Calculated properties

We ran ωB97M-V//r2SCAN+rVV10 on the reaction Hf* + 4 F* + 3 HCl(g) → Hf vacancy + HfFCl3(g) + 3 HF(g) at a top Hf atom (originally bonded to already come out onto the surface, 6.3 Å from its site, and has 6 F) on fluorinated m-HfO₂(-111) with 18.3 F/nm² (in a rebuilt form of the surface, 1.31 nm² cell) (remark: r2SCAN+rVV10 missed its lab check on which materials etch; the surface has many rebuilt forms, and lower ones may exist; the surface is metastable, as it has a lower form) and found that its overall reaction energy, normalised to the number of atoms removed is 3.51 eV.
When the reaction Al* + 3 F* + 3 HCOOH(g) → Al vacancy + Al(HCOO)3(g) + 3 HF(g) at a top Al atom (originally bonded to 5 F) on 5-coordinate surface site on α-AlF₃(01-12) (1.92 nm² cell) is calculated with r2SCAN+rVV10 (remark: this method missed its lab check on which materials etch), the overall reaction energy, normalised to the number of atoms removed is 5.49 eV.
We ran RPBE//r2SCAN+rVV10 on the reaction Ni* + 2 Cl* + 2 H2(g) → Ni vacancy + NiH2(g) + 2 HCl(g) at a top Ni atom (originally bonded to 5 Cl) on NiCl2(10-14) (1.44 nm² cell) (remark: r2SCAN+rVV10 missed its lab check on which materials etch; another spin state is close in energy) and found that its overall reaction energy, normalised to the number of atoms removed is 4.23 eV.
We ran HSE06-D3(BJ)//r2SCAN+rVV10 on the reaction Ga* + 3 F* + CH3COOH(g) → Ga vacancy + GaF2(CH3COO)(g) + HF(g) at a top Ga atom (originally bonded to 3 F and 2 O) on fluorinated β-Ga2O3(010), with 11.6 F per nm² (1.37 nm² cell) (remark: r2SCAN+rVV10 missed its lab check on which materials etch; the surface is metastable, as it has a lower form) and found that its overall reaction energy, normalised to the number of atoms removed is 3.80 eV.
We ran RPBE//r2SCAN+rVV10 on the reaction Pd* + 2 Cl* + NH3(g) → Pd vacancy + PdCl2(NH3)(g) at a top Pd atom (originally bonded to 4 Cl) on α-PdCl₂ (110) (1.55 nm² cell) (remark: not checked against measurements) and found that its overall reaction energy, normalised to the number of atoms removed is 1.07 eV.
When the etch reaction HfF4(s) + 2 Hhfac(g) → HfF2(hfac)2(g) + 2 HF(g) of solid HfF₄ in C2/c is calculated with r2SCAN+rVV10, the overall reaction energy, normalised to the number of atoms removed is 2.20 eV.
When the reaction Sc* + 3 F* + NH3(g) → Sc vacancy + ScF3(NH3)(g) at a top Sc atom (originally bonded to 5 F) on ScF3(100) at its fivefold site (1.62 nm² cell) is calculated with HSE06-D3(BJ)//r2SCAN+rVV10 (remark: not checked against measurements; the vacancy's form may be peculiar to r2SCAN+rVV10), the overall reaction energy, normalised to the number of atoms removed is 4.35 eV.
We ran RPBE//r2SCAN+rVV10 on the etch reaction HfF4(s) + 3 HBr(g) → HfFBr3(g) + 3 HF(g) of solid HfF₄ in C2/c (remark: only r2SCAN+rVV10 has a lab check's verdict) and found that its overall reaction energy, normalised to the number of atoms removed is 1.17 eV.